CoSi₂-contacted silicon with the Ni-first A-type interface at a doping level of 3×10²⁰/cm³ was studied in VASP (PBE), where its depth of the Fermi energy within the bands of the slab itself equals 0.00 eV, its base-10 logarithm of the contact resistivity to n-type material equals -9.10 Ω cm² and its base-10 logarithm of the contact resistivity to p-type material equals -8.89 Ω cm².

NiSi₂-contacted silicon with the Pt-first A-type interface at a doping level of 3×10²⁰/cm³ was studied in our DFT code (r2SCAN), where its depth of the Fermi energy within the bands of the slab itself equals 0.00 eV, its base-10 logarithm of the contact resistivity to n-type material equals -8.97 Ω cm² and its base-10 logarithm of the contact resistivity to p-type material equals -8.77 Ω cm².